{"compound": "chalcopyrite zinc silicon arsenide", "method": "DD-r²SCANH with spin-orbit coupling", "energy by which the lowest direct gap exceeds the band gap with the DD-r2SCANH functional [eV]": 0.00}
{"compound": "tin sesquioxide", "space_group": "R-3, #148", "method": "r²SCAN+rVV10", "ρ [g/cc]": 5.64, "decomposition energy ΔE_d (compound minus competing phases) [meV/atom]": 85, "atomisation energy per atom [eV atom⁻¹]": 4.77}
{"compound": "delafossite YCuO2", "space_group": "R-3m", "method": "r²SCAN+U", "formation energy per atom [eV atom⁻¹]": -2.67}
{"compound": "Ca1 Lu2 O4", "space_group": "Pnma, #62", "method": "r²SCAN", "ρ [g/cc]": 8.20, "decomposition energy ΔE_d (compound minus competing phases) [meV/atom]": 32, "atomisation energy per atom [eV atom⁻¹]": 6.80, "measured": "density 8.09 g/cm³ (CaFe2O4 type, single crystal, X-ray diffraction)"}